DFT results

GGA-PBE predicts that orthorhombic SnHgCs$_2$ in Cmcm, orthorhombic has a theoretical E$_g$ (direct) of 0.40 eV. r2SCAN+rVV10 gives Cs2PbSnTe4 in I-42m a cell volume per atom of 40.8 Å^3/atom.